First-principles data

With HSE06-D3(BJ)//r²SCAN+rVV10, we obtain for the etch step (*N)3SiF + HCl(g) → (*N)2SiClF + *NH (HCl breaking the Si-N back bond) on β-Si3N4(10-10) with NH2 and NH coverages of 4.5 and 4.5 nm⁻² (simulation cell of 1.32 nm²) (remark: not checked against measurements) an E_rxn (product minus isolated reactants) of 0.47 eV and an energy of reaction from isolated reactants to product at the most favorable site sampled of 0.26 eV.
Calculations on the reaction Al(CH3CH(CH2)CH3)* → Al* + CH3CH(CH2)CH3* on Al-terminated D023-ZrAl3(110) with optB88-vdW//rev-vdW-DF2 (remark: this method puts whole depositions too far uphill) yield a reaction energy for separately adsorbed reactants and products of 0.05 eV.
With r²SCAN+rVV10//rev-vdW-DF2, we obtain for the dissociation of adsorbed HCOOH into adsorbed HCO and adsorbed OH on Ru(0001) bearing 1.3 1,3-cyclohexadiene molecules per nm² (1.59 nm² cell, chd: 1,3-cyclohexadiene) (remark: not checked against measurements; an adsorbed state may be short-lived; the search may have missed a lower arrangement of the layer) a reaction energy for separately adsorbed reactants and products of -0.69 eV.
With r²SCAN+rVV10//rev-vdW-DF2, we obtain for the reaction ScCl3* + Si* → ScCl2* + SiCl* on Sc/Si-terminated ScSi(010) (axes c < a < b) (remark: this method puts whole depositions too far uphill; a bond is so stretched that an adsorbate may be little more than its pieces) a reaction energy for separately adsorbed reactants and products of 1.94 eV.
With r²SCAN+rVV10//rev-vdW-DF2, we obtain for Ru(CH3)Cl3* + H* → RuCl3* + CH4* on RuAl(110) (Al/Ru termination) (remark: this method puts whole depositions too far uphill; the slab's lower magnetic state isn't used) a reaction energy for separately adsorbed reactants and products of 0.78 eV.
Calculations on the carbon-depositing step CCHCHCHC* → CHCHCHC* + C* on the (100) face of rhodium with rev-vdW-DF2 (remark: not checked against measurements) yield a reaction energy for separately adsorbed reactants and products of -0.36 eV.
With rev-vdW-DF2, we obtain for the reaction Al(EtCp)I* → AlI* + (EtCp)* on Al-terminated Ni2Al3(10-11) (remark: this method puts whole depositions too far uphill) a reaction energy for separately adsorbed reactants and products of -0.58 eV.
With rev-vdW-DF2//r²SCAN+rVV10, we obtain for the etch step (*Si)2(*SiF)SiF + Cl(g) → (*Si)2SiClF + *SiF• (Cl• breaking the Si-Si dimer bond) on Si(100) 2×1 with both atoms of every dimer bearing one F (surface area of 1.18 nm² per cell) (remark: not checked against measurements; without the halogen atom's spin-orbit coupling) an energy change from the separated reactants to the product of -2.22 eV.